DFT results

Calculations on Y3Ni2Ge3 [Cmcm] with r2SCAN yield an absorptive part of the interband relative permittivity at 3 eV of 14 and an absorptive part of the interband relative permittivity at 5 eV of 9.7. With r2SCAN, we obtain for TaNbGaC [P63mc] a λ_dip (reflectance) of 560 nm and a reflectivity at the dip wavelength of 46 %. Calculations on C10H20MnO12 [P-1, no. 2] with r2SCAN+U+rVV10 yield a B/G of 2.44, a longitudinal elastic wave velocity (v_l) of 4.67 km/s, a S-wave velocity V_S of 2.41 km/s, a Debye sound velocity v_D of 2.69 km/s, a θ_D of 394 K and a theoretical minimum κ_L of 1.3 W/mK. With r2SCAN, we obtain for La6Ni2Ga [Immm] a maximum ρλ over the transport axes of 34.5 ×10⁻¹⁶ Ω m².